Computed values

The yttrium self-interstitial (Y_i) in orthorhombic ScY3O6 (space group Cmc21, no. 36) (under the most favorable growth conditions for the defect) was studied in r2SCAN with HSE06 band edges (remark: further charges may be stable), where its formation energy with Fermi level in mid gap equals -0.27 eV.

Within r2SCAN with HSE06 band edges, Nb on Zr's site in SrZrF6 (space group Cmme) (in the growth that favours it most) is found to have a formation energy with Fermi level in mid gap of -1.00 eV.

Within r2SCAN+rVV10 with HSE06 band edges, interstitial Hg in Hg2GeO4 (space group Fddd) (in equilibrium with the phases into which the crystal would decompose) (remark: further charges may be stable) is found to have a formation energy with Fermi level in mid gap of 1.46 eV.

Within r2SCAN with HSE06 band edges, antisite barium on the lanthanum sublattice (BaLa) in CaFe2O4-type La2BaO4 (growth environment most conducive to this defect, lattice site 4c (0.08, 0.25, 0.39)) is found to have a formation energy with Fermi level in mid gap of -0.36 eV.

Within r2SCAN with HSE06 band edges, a potassium dopant on a barium site (KBa) in orthorhombic AuAgBa4O6 (space group Cmcm, no. 63) (site 8e, (x, y, z) = (0.35, 0, 0), μ limit with the lowest defect E_form) (remark: further charges may be stable) is found to have a formation energy with Fermi level in mid gap of -0.36 eV.

Within r2SCAN with HSE06 band edges, antisite titanium on the zirconium sublattice (TiZr) in monoclinic Ti7Zr5O24 (space group Pc, no. 7) (Wyckoff 2a (0, 0.08, 0), at the chemical potential limit that most favors the defect) (remark: Its formation energy is below zero at every Fermi level, so either the crystal takes up this defect in bulk, or a competing phase that would limit it isn't listed) is found to have a formation energy with Fermi level in mid gap of -0.42 eV.

A gadolinium dopant on a strontium site (GdSr) in trigonal Sr2BaO3 (space group P-3m1, no. 164) (under the most favorable growth conditions for the defect) was studied in r2SCAN with HSE06 band edges (remark: further charges may be stable), where its formation energy with Fermi level in mid gap equals -1.58 eV.

A niobium dopant on a cerium site (NbCe) in fluorite ceria (under the most favorable growth conditions for the defect) was studied in r2SCAN with HSE06 band edges (remark: further charges may be stable), where its formation energy with Fermi level in mid gap equals -0.10 eV.

A cobalt dopant on a titanium site (CoTi) in tetragonal TiNdNaO4 (space group P4/nmm, no. 129) (under the most favorable growth conditions for the defect) was studied in r2SCAN with HSE06 band edges (remark: further charges may be stable; The perfect crystal gains by a distortion that a defect or a carrier set off in another calculation, so it is probably unstable at 0 K, and these numbers are for the undistorted form), where its formation energy with Fermi level in mid gap equals 0.79 eV.

Within r2SCAN+rVV10 with HSE06 band edges, a manganese dopant on a copper site (MnCu) in tetragonal Al2CuAgTe4 (space group I-4, no. 82) (under the most favorable growth conditions for the defect) is found to have a formation energy with Fermi level in mid gap of 0.67 eV.

A titanium dopant on a scandium site (TiSc) in ReO3-type scandium fluoride (under the most favorable growth conditions for the defect) was studied in r2SCAN with HSE06 band edges, where its formation energy with Fermi level in mid gap equals -1.20 eV.

An aluminum dopant on a germanium site (AlGe) in trigonal BaGe4O9 (barium tetragermanate) (space group P321, no. 150) (Wyckoff 1a (0, 0, 0), at the chemical potential limit that most favors the defect) was studied in r2SCAN with HSE06 band edges, where its formation energy with Fermi level in mid gap equals 0.68 eV.